{"compound": "Al atom replacing Mo at the coincident-lattice interface between tetragonal MoSi2(110) and the Si-terminated (111) face of 3C-SiC", "system": "on the highest-compression Mo site, 1 solute per 0.71 nm², 4:9 surface-cell ratio, 0.1° in-plane rotation, SiC under -2% and -2.3% strain", "method": "r2SCAN", "remark": "not checked against measurements; an idealized interface, with no sites tried inside the SiC", "segregation energy from a substitutional site in bulk MoSi2 (negative if bound) [eV]": -0.77}
{"compound": "(Zn, Ti)-codoped Al0.67Sc0.33N in the rocksalt structure (8.33% and 8.33% of cation sites, respectively)", "system": "fully relaxed, single Al24Sc16Ti4Zn4N48 SQS", "method": "r²SCAN+rVV10", "remark": "this method missed its lab check", "energy relative to the wurtzite phase [meV per formula unit]": 51.4}
{"compound": "w-aluminum nitride", "system": "substitutional Mo impurity at the Al site, charge 0, spin 1/2, about Cs symmetry, nucleus: Al with 4 N at 1.87 to 1.91 Å, 2.84 Å from the atom with the most spin, mean of 2 alike", "method": "PBEsol on HSE06 geometries", "remark": "the ground state is unsure; the isotropic part lacks core polarization", "isotropic ²⁷Al hyperfine coupling a [MHz]": 24.2, "axial ²⁷Al hyperfine coupling b (A∥ = a + 2b) [MHz]": 0.86}
{"compound": "α-tin monoxide", "system": "O vacancy, M_tot = 0 μ_B at q = +2, M_tot = 1 μ_B at q = +1", "method": "DD-r²SCAN", "remark": "one charge is never the lowest (negative U); such values missed their lab check", "relaxation energy (charge +2, from the geometry of charge +1) [eV]": 0.65, "Huang Rhys factor (charge +2, from the geometry of charge +1)": 33, "effective phonon energy (charge +2, along the +2/+1 configuration coordinate) [meV]": 16, "effective phonon energy (charge +1, along the +2/+1 configuration coordinate) [meV]": 17}
{"compound": "gaseous SnF(dmamp)", "system": "name: (1-dimethylamino-2-methyl-2-propoxo)fluorotin", "method": "binary-encounter-Bethe (BEB) theory on G0W0 levels//ωB97X-D3(BJ)", "remark": "not checked against measurements", "electron energy at the peak of the ionization cross section [eV]": 77}
{"compound": "oxygen vacancy in amorphous indium–tungsten–zinc oxide (In:W:Zn atomic ratio 3:1:2)", "system": "avg. over sites", "method": "HSE06 (relaxed in HSE06)", "remark": "a learned potential made the glass; probably too shallow; leaves out levels buried in the valence band, so may be too shallow; some of its traps are shallow in r2SCAN, and may ionise in a larger cell", "filled Kohn-Sham defect level relative to the conduction band minimum (charge 0) [eV]": -1.77}
{"compound": "fluorine-passivated Ge(100)-2×1 surface with one fluorine atom on each dimer atom", "system": "etch step (*Ge)2(*GeF)GeF + HF(g) → (*Ge)2GeF2 + *GeHF (HF breaking the Ge-Ge dimer bond), simulation cell of 1.28 nm²", "method": "HSE06-D3(BJ)//r²SCAN+rVV10 with a ωB97M-V cluster correction", "remark": "r2SCAN+rVV10 missed its lab check on barriers", "activation barrier (from the adsorbed state) [eV]": 1.42}
{"compound": "beta-gallium oxide", "space_group": "C2/m, monoclinic", "system": "substitutional S impurity at the O site complexed with the Ga vacancy, charge 0, spin 1/2, on the Ga site with 4 O at a mean 1.84 Å and the O site with 3 Ga at a mean 1.87 Å, about C1 symmetry, nucleus: S with 1 O at 1.60 Å and 1 Ga at 2.30 Å, part of the defect and with the most spin", "method": "r²SCAN on HSE06 geometries", "remark": "a lower, rearranged state exists; the sign means little, as η is near 1", "quadrupole coupling eQVzz/h of ³³S [MHz]": -35.0}
{"compound": "rutile tin dioxide", "space_group": "P42/mnm, tetragonal", "system": "substitutional Al impurity at the Sn site complexed with a substitutional N impurity at the O site, charge +4, C1 symmetry, local vibrational mode: the 6th highest of 6 found about its light atoms, in a phonon gap", "method": "r2SCAN", "remark": "the defect has a further local mode, which wasn't calculated", "share of the mode's kinetic energy (on an O 1.72 Å from the defect's Al)": 0.17, "share of the mode's kinetic energy (on the defect's N)": 0.16, "share of the mode's kinetic energy (on an O 1.85 Å from the defect's Al)": 0.14, "share of the mode's kinetic energy (on an O 1.77 Å from the defect's Al)": 0.13, "share of the mode's kinetic energy (on an O 1.27 Å from the defect's N)": 0.12, "share of the mode's kinetic energy (on an O 1.26 Å from the defect's N)": 0.06}
{"compound": "one palladium atom substituting for nickel in the uppermost plane of the nickel-terminated (100) face of delta-Ni2Si", "system": "c > a > b cell setting", "method": "RPBE on rescaled rev-vdW-DF2 geometries", "remark": "the same calculation in rev-vdW-DF2 missed its lab check on pure metals; the clean slab may be magnetic", "substitution energy (Pd taken from solid Pd, Ni returned to ferromagnetic solid Ni) [eV]": -0.47}
{"compound": "In-Ga-Zn oxide (amorphous, 2:1:2 metal atomic ratio)", "system": "O atom (of a hydroxyl; neighbours Ga at 1.98 Å (which has 4 O), In at 2.24 Å (5 O), In at 2.31 Å (6 O); H at 1.031 Å; 1.03 Å from the defect) at interstitial H (charge +1; as a hydroxyl; nearest metals In at 2.6 Å, In at 2.7 Å, Ga at 2.7 Å, In at 2.8 Å and In at 3.0 Å)", "method": "r2SCAN", "remark": "not checked against measurements; a learned potential made the glass; without the cell's charged background, about 0.2 eV higher per unit of positive charge; with the core hole its sign may differ", "initial-state O 1s binding-energy shift (relative to its element's mean in the defect-free film) [eV]": 0.79, "initial-state O 1s binding-energy shift (relative to the same atom without the defect) [eV]": 0.78}
{"compound": "amorphous oxide of In and Zn in the atomic ratio 5:1", "system": "O atom (of a hydroxyl; neighbours In at 2.24 Å (which has 6 O), In at 2.37 Å (6 O), In at 2.46 Å (6 O); H at 0.971 Å; 0.97 Å from the defect) at interstitial H (charge +1; as a hydroxyl; nearest metals In at 2.7 Å, Zn at 2.7 Å, In at 2.8 Å, In at 2.9 Å and In at 3.2 Å), spectrum broadened by 1 eV, photon energies calibrated using the experimental ZnO peak", "method": "r²SCAN with a full core hole", "remark": "such values missed their lab check; a learned potential made the glass; includes a lasting rearrangement of the glass", "onset of the O K-edge absorption (where the cross-section reaches 0.25 Mb) [eV]": 533.05, "centroid of the O K-edge absorption (over 528 to 548 eV) [eV]": 538.87, "peak energy of the O K-edge absorption (1st of 2 peaks) [eV]": 535.2, "peak energy of the O K-edge absorption (2nd of 2 peaks) [eV]": 539.2}
{"compound": "the gas-phase protolysis IrH(CO)4 + HI → IrI(CO)4 + H2", "method": "PBE0-D3(BJ)//ωB97X-D3(BJ)", "remark": "the same calculation in ωB97M-V missed its lab check on transition metals' reaction enthalpies", "reaction enthalpy at 298 K [kJ/mol]": -25.5}
{"compound": "HfF4(100) slab", "system": "ligand transfer F* + Si(CH3)3(NMe2) → NMe2* + SiF(CH3)3, which hands NMe2 to a top Hf atom (originally bonded to 6 F), surface area of 1.52 nm² per cell", "method": "HSE06-D3(BJ)//r²SCAN+rVV10", "remark": "not checked against measurements", "adsorption energy before reaction (negative if bound) [eV]": -1.64, "reaction energy (from the separated reactants to the separated products) [eV]": -0.34, "reaction energy (from the separated reactants to the adsorbed products, before desorption) [eV]": -1.10, "desorption energy of the gaseous product [eV]": 0.76}
{"compound": "β-silicon carbide", "system": "substitutional Mg impurity at the Si site, M_tot = 1 μ_B at q = -1, M_tot = 0 μ_B at q = -2", "method": "HSE06", "remark": "such values missed their lab check", "relaxation energy (charge -1, from the geometry of charge -2) [eV]": 0.37, "Huang Rhys factor (charge -1, from the geometry of charge -2)": 5.2, "effective phonon energy (charge -1, along the -1/-2 configuration coordinate) [meV]": 62, "relaxation energy (charge -2, from the geometry of charge -1) [eV]": 0.43, "Huang Rhys factor (charge -2, from the geometry of charge -1)": 5.7, "effective phonon energy (charge -2, along the -1/-2 configuration coordinate) [meV]": 70}
{"compound": "hydroxylated α-quartz SiO2(10-10) with 7.6 vicinal silanols nm⁻²", "system": "etch step (*O)SiF3 + H2O(g) → *OH + SiF3(OH)(g) (H2O breaking the last Si-O back bond; once the site has reacted with 2 HF), simulation cell of 1.31 nm²", "method": "RPBE//r²SCAN+rVV10", "remark": "r2SCAN+rVV10 missed its lab check on barriers", "activation barrier (from the adsorbed state) [eV]": 1.44, "transition-state energy (relative to the separated reactants) [eV]": 1.12, "reverse barrier (from the adsorbed products) [eV]": 1.68}
{"compound": "S_O substitutional defect near the interface of amorphous Al2O3 on 1L MoS2", "system": "1.4 Å into the amorphous Al2O3 from interface 1, at a site bonded to 3 Al, Fermi level at the VBM of monolayer MoS2, against orthorhombic S8 and O2 molecules", "method": "r²SCAN+rVV10", "remark": "one site in one model; not converged with the cell's size; not checked against measurements", "formation energy (charge 0) [eV]": 3.45}
{"compound": "SiCl4 adsorbed on Si-terminated CoSi2(111) precovered with 3.4 (EtCp) per nm²", "system": "1.49 nm² cell", "method": "RPBE//rev-vdW-DF2", "remark": "the same calculation in rev-vdW-DF2 missed its lab check on clean surfaces; the layer has a lower arrangement that the search missed; the clean surface's cell may differ in width", "change in adsorption energy from the clean surface (positive if weaker) [eV]": 0.02}
{"compound": "Pb2ZrTiO6", "space_group": "R3m", "system": "interstitial Co", "method": "r²SCAN with HSE06 band edges", "remark": "a lower state may be missing; less sure for a partly filled d or f shell; the carriers may be the host's own; a charge may not be stable; the host's gap is unsure", "transition level above valence band (0/-1) [eV]": 3.46, "transition level below conduction band (0/-1) [eV]": 0.42}
{"compound": "cubic yttrium oxide", "system": "substitutional Ca impurity at the Y site complexed with a H interstitial defect, charge -1, spin 1/2, on the Y site with 6 O at a mean 2.28 Å, about C1 symmetry, nucleus: Ca with 6 O at 2.36 to 2.38 Å, part of the defect, 4.15 Å from the atom with the most spin", "method": "HSE06", "remark": "this charge is never the stable one", "quadrupole coupling eQVzz/h of ⁴³Ca [MHz]": -3.77, "field-gradient asymmetry η": 0.07, "net spin on the atom (in its Voronoi cell) [electrons]": 0.003, "net s spin on the atom (in its PAW sphere) [electrons]": 0.001, "net p spin on the atom (in its PAW sphere) [electrons]": 0.001, "net d spin on the atom (in its PAW sphere) [electrons]": 0.001}
{"compound": "In-Ga-Zn oxide (amorphous, 4:1:1 metal atomic ratio)", "system": "O atom (bonded to 3 In and 1 Zn; 2.83 Å from the defect) at interstitial H (charge -1; as a hydroxyl; nearest metals In at 2.5 Å, In at 2.5 Å, Zn at 2.5 Å, In at 2.8 Å and In at 3.0 Å)", "method": "HSE06 on r²SCAN geometries", "remark": "such values missed their lab check; a learned potential made the glass; metals trap two of the electrons, and in HSE06 such forms are almost never as stable as charge +1; includes a lasting rearrangement of the glass", "quadrupole coupling C_Q of ¹⁷O [MHz]": 3.70}
{"compound": "product complex of the gas-phase protolysis Pt(CH2CHCH2)2 + CH3C(O)OH → Pt(CH2CHCH2)(CH3C(O)O) + CH3CHCH2", "system": "multiplicity = 1", "method": "PBE0-D3(BJ)//ωB97X-D3(BJ)", "remark": "not checked against measurements", "enthalpy at 298 K relative to the separated reactants [kJ/mol]": -48.3}
{"compound": "3C-SiC (F-43m) with Ti on 1.56% of the Si sites (7.6×10²⁰ cm⁻³)", "system": "periodic array of neutral dopants, at the undoped r2SCAN lattice, no spin-orbit coupling", "method": "LAK on r²SCAN geometries", "remark": "not checked against measurements", "band velocity relative to the undoped band's (corrected for the array's band folding, conduction band, at the level that one electron per dopant would reach)": 0.93, "spectral weight kept by the unfolded band (conduction band, at the level that one electron per dopant would reach) [%]": 92, "share of the band on Ti (conduction band, at the level that one electron per dopant would reach) [%]": 9.5, "share of the band on the replaced atom before doping (conduction band, at the level that one electron per dopant would reach) [%]": 1.2}
{"compound": "LiF(100) slab", "system": "ligand transfer F* + TaCl5 → Cl* + TaFCl4, which hands Cl to a top Li atom (originally bonded to 5 F), surface area of 1.18 nm² per cell", "method": "rev-vdW-DF2//r²SCAN+rVV10", "remark": "not checked against measurements", "adsorption energy before reaction (negative if bound) [eV]": -1.09, "reaction energy (from the separated reactants to the separated products) [eV]": 0.09, "reaction energy (from the separated reactants to the adsorbed products, before desorption) [eV]": -0.76, "desorption energy of the gaseous product [eV]": 0.85}
{"compound": "t-Hf0.5Zr0.5O2 (110) slab in vacuum (P42/nmc, 6 cation layers)", "system": "3.6 × 3.6 × 5.2 Å indexing cell, Hf,Zr alternating planes, 2 N for 3 O, 1× on each face per 26 Å²", "method": "PBEsol on r²SCAN+rVV10 geometries", "remark": "not checked against measurements; it may have no barrier to the lower form; only metastable", "surface energy (mean of both faces, relative to the crystal and free NH3 and H2O at 0 K) [J/m²]": 4.63, "magnitude of the difference between its faces' vacuum levels [eV]": 1.54}
{"compound": "isolated In adatom on Co(0001) at an A step (square microfacet)", "method": "transition-state theory on r²SCAN+rVV10 with RPBE's prefactor", "remark": "this method missed its lab check on barriers; only a scale, as the barrier is under 3 kT", "rate per path of hopping on the terrace (25 °C) [s⁻¹]": 8.3e+10, "rate per path of hopping on the terrace (100 °C) [s⁻¹]": 1.2e+11, "rate per path of hopping on the terrace (250 °C) [s⁻¹]": 1.8e+11, "rate per path of hopping on the terrace (400 °C) [s⁻¹]": 2.3e+11}
{"compound": "N interstitial near the amorphous HfO2/amorphous InGaZn4O7 interface", "system": "0.6 Å into the amorphous HfO2 from interface 2, bonded to 3 O at charge +5, bonded to 1 Hf + 1 In + 1 O + 1 Zn at charge -1", "method": "HISS", "remark": "one site in one model; a metastable level in HSE06; includes a wider rearrangement of the stack; the same calculation in HSE06 missed its lab check", "transition level above valence band of amorphous InGaZn4O7 (+1/0) [eV]": 2.87}
{"compound": "clean Mo(110)", "system": "F atom (bonded to Ta, and to 2 Mo of the surface) of intact adsorbed TaF5, areal coverage of 0.89 per square nanometer", "method": "r²SCAN ΔSCF on r²SCAN+rVV10 geometries", "remark": "not checked against measurements; partly dissociated, with a bond stretched by over 18%", "core-level F 1s binding-energy shift (relative to F bonded to Ta in gaseous TaF5, a mean over 5 such atoms, after adding the adsorbate-free surface's work function) [eV]": -4.02, "initial-state part of the F 1s shift (relative to F bonded to Ta in gaseous TaF5, a mean over 5 such atoms, after adding the adsorbate-free surface's work function) [eV]": -0.54, "final-state (screening) part of the F 1s shift (relative to F bonded to Ta in gaseous TaF5, a mean over 5 such atoms, after adding the adsorbate-free surface's work function) [eV]": -3.48}
{"compound": "the reaction Co(CO)4(g) + SiH3N(CH3)2(g) → CoSi(s) + CH3NCH2(g) + 4 CO(g) + 2 H2(g)", "method": "RPBE//rev-vdW-DF2", "remark": "this method missed its lab check, putting depositions too far uphill", "electronic reaction energy [eV]": 2.28, "reaction free energy with each gas at 1 bar (200 °C) [eV]": -1.14, "reaction free energy with each gas at 1 bar (300 °C) [eV]": -1.76, "reaction free energy with each gas at 1 bar (400 °C) [eV]": -2.39}
{"compound": "clean Rh(111)", "system": "ordered monolayer of the amine C4H11N (R-NH2 → RNH2*, R = butyl), surface density 4.02 molecules per nm², 1 in each cell", "method": "rev-vdW-DF2", "remark": "this kind of calculation missed its lab check; such changes were mostly too negative", "change in work function on coating [eV]": -2.86}
{"compound": "SiHF* dissociation to SiF* + H* at the (100) surface of iridium", "method": "r²SCAN+rVV10//rev-vdW-DF2", "remark": "the same calculation in rev-vdW-DF2 missed its lab check; the saddle is mainly another motion than the bond's breaking", "activation barrier from the adsorbed reactant [eV]": 0.01}
{"compound": "amorphous oxide of Ga and Zn in the atomic ratio 1:1", "system": "O atom (bonded to 1 Ga and 2 Zn; 2.81 Å from the defect) at interstitial H (charge -1; as a hydroxyl; nearest metals Zn at 2.4 Å, Zn at 2.4 Å, Zn at 2.5 Å, Zn at 2.6 Å and Ga at 2.7 Å)", "method": "r2SCAN", "remark": "such values missed their lab check; a learned potential made the glass; metals trap two of the electrons; includes a lasting rearrangement of the glass", "quadrupole coupling C_Q of ¹⁷O [MHz]": 4.93, "field-gradient asymmetry η": 0.23}